SevenNet-l3i5 (machine-learned potential) gives C4Ta3Zr in I4/mmm, No. 139 a stiffness matrix element C44 of 124.0 GPa, a Poisson's ratio (Voigt–Reuss–Hill average) of 0.272, a longitudinal acoustic velocity (polycrystalline average) of 6.493 km/s, a S-wave velocity of the polycrystalline material of 3.633 km/s and an elastic-constant Debye temperature TD of 531.1 K.